Q: What does DFT-r2SCAN give for an O atom (neighbours Zn at 1.90 Å (which has 4 O), In at 2.08 Å (4 O), In at 2.18 Å (5 O); 2.62 Å from the defect) at interstitial H (charge -1; as H on metal; nearest metals In at 1.9 Å, In at 2.1 Å, Ga at 3.1 Å, Ga at 3.1 Å and Zn at 3.4 Å) in amorphous InGaZnO4 of low density (5.24 g/cm³) (remark: such values missed their lab check; a learned potential made the glass; usually not the lowest form at this charge; the sign means little, as η is near 1)?
A: The nuclear quadrupole coupling constant C_Q of ¹⁷O is -4.18 MHz and the quadrupolar asymmetry parameter η_Q is 0.94.

Q: What does LAK on r2SCAN geometries give for an O atom (bonded to 1 In and 3 Zn; 3.87 Å from the defect) at interstitial H (charge -1; as a hydroxyl; nearest metals Ga at 2.4 Å, Zn at 2.5 Å, Zn at 2.6 Å, Ga at 2.8 Å and Ga at 3.0 Å) in amorphous multicomponent oxide with In, Ga and Zn cations in a mole ratio of 1:1:4 (remark: such values missed their lab check; a learned potential made the glass; it may ionize in a larger cell; metals trap two of the electrons, and in HSE06 such forms are almost never as stable as charge +1)?
A: The nuclear quadrupole coupling constant C_Q of ¹⁷O is 1.66 MHz.

Task: estimate the HSE06 on r2SCAN geometries result for an O atom (bonded to 3 In at 2.07 to 2.20 Å) in amorphous multicomponent oxide with In, Ga and Zn cations in a mole ratio of 5:1:6 (defect-free, quenched sample 2) (remark: such values missed their lab check; a learned potential made the glass; the sign means little, as η is near 1).
Answer: nuclear quadrupole coupling constant C_Q of ¹⁷O -3.18 MHz

Q: What does DFT-r2SCAN give for an O atom (bonded to 1 In, 1 Ga and 2 Zn at 1.87 to 2.27 Å) in amorphous multicomponent oxide with In, Ga and Zn cations in a mole ratio of 2:2:1 (defect-free, quenched sample 6) (remark: such values missed their lab check; a learned potential made the glass)?
A: The nuclear quadrupole coupling constant C_Q of ¹⁷O is -3.62 MHz and the quadrupolar asymmetry parameter η_Q is 0.27.

Task: estimate the LAK on r2SCAN geometries result for an O atom (bonded to 3 Ga; 3.27 Å from the defect) at an O vacancy (charge +2; the missing O was bonded to 4 Ga; nearest metals Ga at 2.1 Å, Ga at 2.2 Å, Ga at 2.3 Å, Ga at 2.4 Å and Ga at 3.3 Å) in amorphous Ga₂O₃ (a-Ga₂O₃) (remark: such values missed their lab check; a learned potential made the glass).
Answer: nuclear quadrupole coupling constant C_Q of ¹⁷O 4.96 MHz

Q: What does DFT-r2SCAN give for an O atom (bonded to 1 In and 3 Zn; 2.47 Å from the defect) at an O vacancy (charge +2; the missing O was bonded to 1 In and 3 Zn; nearest metals Zn at 2.1 Å, In at 2.2 Å, Zn at 2.3 Å, Zn at 2.4 Å and In at 3.4 Å) in a-InZnO (In:Zn = 1:3) (remark: such values missed their lab check; a learned potential made the glass; includes a lasting rearrangement of the glass)?
A: The nuclear quadrupole coupling constant C_Q of ¹⁷O is 5.64 MHz and the quadrupolar asymmetry parameter η_Q is 0.19.

Task: estimate the HSE06 on r2SCAN geometries result for an O atom (bonded to 2 Ga and 1 Zn; 3.11 Å from the defect) at an O vacancy (charge 0; the missing O was bonded to 3 Ga; nearest metals Ga at 1.6 Å, Ga at 1.6 Å, Ga at 2.4 Å, Ga at 3.2 Å and Zn at 3.4 Å) in amorphous multicomponent oxide with In, Ga and Zn cations in a mole ratio of 1:2:1 (remark: such values missed their lab check; a learned potential made the glass).
Answer: nuclear quadrupole coupling constant C_Q of ¹⁷O 5.61 MHz

Q: What does HSE06 on r2SCAN geometries give for an O atom (bonded to 3 In; to 4 In without the defect; 2.57 Å from the defect) at an O vacancy holding two H (charge +2; as one H on metal and a hydroxyl; the missing O was bonded to 3 In; nearest metals In at 1.8 Å, In at 2.5 Å, In at 2.7 Å, Zn at 3.3 Å and In at 3.5 Å) in amorphous multicomponent oxide with In, Ga and Zn cations in a mole ratio of 3:1:1 (remark: such values missed their lab check; a learned potential made the glass)?
A: The nuclear quadrupole coupling constant C_Q of ¹⁷O is 3.34 MHz.

Q: What does LAK on r2SCAN geometries give for an O atom (bonded to 3 In and 1 Zn; 3.29 Å from the defect) at interstitial H (charge +1; as a hydroxyl; nearest metals Zn at 2.5 Å, In at 2.5 Å, Zn at 2.7 Å, In at 2.8 Å and Ga at 3.5 Å) in amorphous multicomponent oxide with In, Ga and Zn cations in a mole ratio of 3:1:2 (remark: such values missed their lab check; a learned potential made the glass; includes a lasting rearrangement of the glass)?
A: The nuclear quadrupole coupling constant C_Q of ¹⁷O is 2.75 MHz.

Q: What does LAK on r2SCAN geometries give for an O atom (bonded to 2 In and 1 Ga; 3.87 Å from the defect) at an O vacancy (charge +2; the missing O was bonded to 1 In and 2 Ga; nearest metals In at 1.9 Å, Ga at 2.0 Å, Ga at 2.1 Å, In at 3.3 Å and In at 3.4 Å) in a-InGaO (In:Ga = 1:2) (remark: such values missed their lab check; a learned potential made the glass; includes a lasting rearrangement of the glass)?
A: The nuclear quadrupole coupling constant C_Q of ¹⁷O is 4.69 MHz.

Q: What does r2SCAN with semicore states give for an O atom (bonded to 2 In, 1 Ga and 1 Zn at 1.92 to 2.23 Å) in amorphous In-Ga-Zn oxide (In:Ga:Zn = 2:1:2) (defect-free, quenched sample 3) (remark: such values missed their lab check; a learned potential made the glass; the sign means little, as η is near 1)?
A: The nuclear quadrupole coupling constant C_Q of ¹⁷O is -1.87 MHz.

Task: estimate the HSE06 on r2SCAN geometries result for an O atom (bonded to 2 In and 2 Zn; 2.86 Å from the defect) at an O vacancy holding two H (charge 0; as two H on metals; the missing O was bonded to 1 In and 3 Zn; nearest metals Zn at 1.8 Å, In at 2.1 Å, Zn at 2.1 Å, Zn at 2.6 Å and Zn at 3.5 Å) in amorphous In-Ga-Zn oxide (In:Ga:Zn = 1:1:2) (remark: such values missed their lab check; a learned potential made the glass).
Answer: nuclear quadrupole coupling constant C_Q of ¹⁷O -3.18 MHz